First-principles data

* iron palladium (R-3m), at p = 3 GPa: GGA-PBEsol mean atomic volume 13.1 Å³ per atom
* Pt5Rh2Ru7 (P3m1), biaxially strained by +2.4% in the (10-10) plane: GGA-PBEsol electronic density of states near the Fermi level (within about 0.4 eV) 1.209 states/eV per atom, energy difference ΔE with respect to the unstrained lattice 25.34 meV/atom, ⟨σ∥⟩ (tension positive) 11.67 GPa